DFT results

- titanium trialuminide (space group I4/mmm), freestanding 2.97 nm thick membrane with (112) surface orientation, made, Al3Ti-type (D0₂₂), 13 atomic layers, at 300 K, current direction [111̄]: RPBE on rescaled r2SCAN geometries (remark: not checked against measurements; functionals differ widely on its moments) ballistic conductance per unit width for a Fermi level shift of -0.2 eV 16.6 G₀/nm, ballistic conductance per unit width for a Fermi level shift of -0.1 eV 14.8 G₀/nm, ballistic conductance per unit width for a Fermi level shift of +0.1 eV 12.9 G₀/nm, ballistic conductance per unit width for a Fermi level shift of +0.2 eV 12.0 G₀/nm
- zirconium disilicide (space group Cmcm), freestanding 0.99 nm thick membrane with (010) surface orientation, made, atomic layers: 6, termination: Si on Zr (both faces), unrelaxed first interlayer spacing: 2.14 Å, temperature: 300 K, current direction: [001]: PBEsol + non-self-consistent spin-orbit coupling on rescaled r2SCAN geometries (remark: not checked against measurements) Sharvin conductance per unit width 10.1 G₀/nm, conductance per unit cross-section in the ballistic limit 0.794 ×10¹⁵ S/m², bulk-normalized ballistic conductance per area 2.11, conductivity relative to bulk at the same constant relaxation time 1.36